DFT results

Compound; Space group; Functional; Result
ordered Rb0.5K1.5AuAs; Pm; r2SCAN+rVV10; "electron effective mass along b 0.16 m0; me* (9° from [10−1]) 0.64 m0; me* (7° from [101]) 0.85 m0"
ZnS; P3m1; r2SCAN; "average Zn Bader charge 0.96 e; average S Bader charge -0.96 e"
Ru6GaAl5; Immm; r2SCAN; "shear modulus 115 GPa; elastic modulus (E) 295 GPa; Poisson's ratio 0.28; ρ 8.44 g/cm^3; incompressibility K 223 GPa; universal elastic anisotropy (AU) 0.20"
Mg5Rh6P; Immm; r2SCAN; "Rh 4d partial density of states at the Fermi level per eV per Rh atom 0.39; P 3p partial density of states at the Fermi level per eV per P atom 0.20"
Bi3O4F; C2/m; r2SCAN+rVV10; "average Bi Bader charge 1.90 e; average O Bader charge -1.22 e; average F Bader charge -0.83 e"
Na3La2YSe6; C2/m; r2SCAN+rVV10 shifted to the HSE06 gap; "optical absorption edge at 1 μm⁻¹ (direct transitions only) 3.36 eV; calculated energy difference ΔE (absorption onset minus band gap) 0.60 eV; optical absorption edge at 10 μm⁻¹ (direct transitions only) 3.45 eV; direct optical absorption coefficient α at λ = 589 nm 0.00 per μm; ideal solar cell efficiency for a 0.5 μm thick absorber with direct absorption only 1.8 %"
ilmenite-type LiNbO3; -; r2SCAN shifted to the HSE06 gap; "optical absorption edge at 1 μm⁻¹ (direct transitions only) 5.53 eV; calculated energy difference ΔE (absorption onset minus band gap) 0.03 eV; optical absorption edge at 10 μm⁻¹ (direct transitions only) 5.74 eV; direct optical absorption coefficient α at λ = 589 nm 0.00 per μm; ideal solar cell efficiency for a 0.5 μm thick absorber with direct absorption only 0.0 %"
Ag6Sn; R-3m; r2SCAN; formation energy from the elements 0.04 eV atom⁻¹